| crystal | symmetry | system | functional | remark | result |
|---|---|---|---|---|---|
| CaPt5 | P6/mmm | averaged over orientations, single crystal with fully diffuse surfaces | r2SCAN + SOC + a Boltzmann size-effect model | not checked against measurements; its bulk resistivity comes from a calculation that missed its lab check | resistivity at 295 K for a film thickness of 5 nm 39.4 μΩ cm; resistivity at 295 K for a film thickness of 10 nm 31.8 μΩ cm; resistivity at 295 K for a film thickness of 20 nm 28.0 μΩ cm; resistivity at 295 K for a film thickness of 50 nm 25.8 μΩ cm |
| BePd2 | No. 139 | J ⟂ [100] within the (001) surface plane, single crystal, Fuchs-Sondheimer-type diffuse surfaces with p = 0 | r2SCAN + a Boltzmann size-effect model | not checked against measurements; its bulk resistivity comes from a calculation that missed its lab check | resistivity at 295 K for a film thickness of 5 nm 8.37 μΩ cm; resistivity at 295 K for a film thickness of 10 nm 5.85 μΩ cm; resistivity at 295 K for a film thickness of 20 nm 4.41 μΩ cm |
| half-Heusler PdMgSb | - | J ⟂ [110] within the (001) surface plane, single crystal, Fuchs-Sondheimer-type diffuse surfaces with p = 0 | r2SCAN + a Boltzmann size-effect model | not checked against measurements; its bulk resistivity comes from a calculation that missed its lab check | resistivity at 295 K for a film thickness of 5 nm 21.1 μΩ cm; resistivity at 295 K for a film thickness of 10 nm 16.0 μΩ cm; resistivity at 295 K for a film thickness of 20 nm 13.1 μΩ cm |
| hcp Mg | No. 194 | J ⟂ [11-20] within the (0001) surface plane, single crystal, Fuchs-Sondheimer-type diffuse surfaces with p = 0 | r2SCAN + a Boltzmann size-effect model | - | resistivity at 295 K for a film thickness of 5 nm 9.90 μΩ cm; resistivity at 295 K for a film thickness of 10 nm 7.59 μΩ cm; resistivity at 295 K for a film thickness of 20 nm 6.14 μΩ cm |